{"compound": "magnesium carbodiimide", "space_group": "I-42d", "method": "hybrid DFT (HSE06)", "remark": "doubtful: it includes the strain energy of another functional's geometry", "energy of formation [eV/atom]": -0.6, "measured": "MgCN2 (R-3m): formation enthalpy -0.654 eV/atom (298 K)"}
{"compound": "HfVGa", "space_group": "P4/nmm", "method": "WC", "remark": "doubtful: it includes the strain energy of another functional's geometry", "energy of formation [eV/atom]": -0.4}
{"compound": "Cr3ReFe2Al2", "space_group": "Fmmm", "method": "AM05", "remark": "doubtful: it includes the strain energy of another functional's geometry", "energy of formation [eV/atom]": -0.1}
{"compound": "Mg2Cd2Zn2Te5Se", "space_group": "Pm", "method": "DFT-PBEsol", "energy of formation [eV/atom]": -0.6}
{"compound": "InGa3Al2Sb6", "space_group": "P3m1", "method": "DFT (r2SCAN)", "energy of formation [eV/atom]": -0.2}
{"compound": "CdZn3SeTe3", "space_group": "R3m", "method": "PET-OMAD-S (machine-learned potential)", "energy of formation [eV/atom]": -0.4}
{"compound": "lithium cyanide", "space_group": "Pmmn", "method": "DFT-PBEsol", "energy of formation [eV/atom]": -0.2, "measured": "LiCN (Pnma): formation enthalpy -121 kJ/mol"}
{"compound": "MgZr2Ti", "space_group": "P4/mmm", "method": "optB88-vdW", "energy of formation [eV/atom]": 0.0}
{"compound": "NiAlPSe", "space_group": "R3m", "method": "hybrid DFT (HSE06)", "remark": "doubtful: it relaxed to a cell whose proportions differ from the given one's by over 8%", "energy of formation [eV/atom]": -0.4}
{"compound": "Al5N4P", "space_group": "I-4m2", "method": "SCAN", "energy of formation [eV/atom]": -1.3}
{"compound": "BaRhAs2", "space_group": "R-3m", "method": "r2SCAN+SOC", "energy of formation [eV/atom]": -0.9}
{"compound": "InAlAsP", "space_group": "P222_1", "method": "PET-MAD-S 1.6 (machine-learned potential)", "energy of formation [eV/atom]": -0.5}